Calculated properties

PBEsol run on K2SI3Br3 (Fmm2), +0.8% biaxial strain in the (001) plane finished: theoretical smallest direct gap = 0.821 eV
M06-SX run on Mg₃STe₂ (P3m1) finished: theoretical smallest direct gap = 2.602 eV
r2SCAN+rVV10 run on silver gallium sulfide (AgGaS₂) (R3̄m), shear strain of +0.75% between the [112̄0] and [11̄00] directions finished: theoretical smallest direct gap = 1.673 eV; vs measured: unstrained AgGaS2 (chalcopyrite, I-42d): band gap = 2.73 eV (300 K)
HSE06 run on cadmium mercury zinc telluride (CdHg₂ZnTe₄) (I4̄), +1.6% equibiaxial strain in (001), other strain components zero finished: theoretical smallest direct gap = 0.676 eV, E_strain = 4.377 meV atom⁻¹, avg. in-plane stress (+ = tension) = 1.347 GPa
MS0 run on CaPS3 (R-3), +4.5% uniaxial strain along [1-100], other dimensions held finished: theoretical smallest direct gap = 3.472 eV
HSE06 run on Rb2Sb2SSe3 (P1) finished: theoretical smallest direct gap = 2.285 eV
r2SCAN run on cadmium mercury zinc selenide (CdHg₃Zn₄Se₈) (P3m1), ε_biax = +1.6% in the (101̄0) plane (remark: doubtful: the gap is so narrow that the bands may be crossed or inverted) finished: theoretical smallest direct gap = 0.099 eV
HSE06+D3(BJ) run on TiSn3S8 (P3m1), -2% uniaxial strain along [1-100] finished: theoretical smallest direct gap = 1.318 eV
HSE06 run on magnesium cadmium sulfide (MgCd₅S₆) (C222) finished: theoretical smallest direct gap = 2.465 eV, direction-averaged hole mass m_h (harmonic mean) = 0.432 mₑ
rVV10 run on PdTe₂Br₆ (P1̄), pressure: 6 GPa finished: theoretical smallest direct gap = 0.913 eV
HSE06 run on ZrSiTe4 (Cmc21), at 1.5 GPa finished: theoretical smallest direct gap = 0.754 eV
HSE06 run on chromium nickel fluoride (CrNiF₆) (R3̄) finished: theoretical smallest direct gap = 2.781 eV, largest local spin magnetic moment μ_spin = 1.817 μB